With the learned potential PET-MAD, at its own relaxed structure and not DFT's, we obtain for PbTh2 (P4/nmm) a MLIP equilibrium volume V0 of 32.41 Å3/atom, a formation energy of the structure optimised solely with a machine-learnt potential of -0.367 eV/atom and an energy above the hull after geometry optimization with a machine-learning force field alone of 57 meV atom⁻¹.
Calculations on Zr2InZnS4 (R-3m) with the learned potential PET-MAD, at its own relaxed structure and not DFT's yield a MLIP equilibrium volume V0 of 20.27 Å3/atom, a formation energy of the structure optimised solely with a machine-learnt potential of -1.216 eV/atom and an energy above the hull after geometry optimization with a machine-learning force field alone of 193 meV atom⁻¹.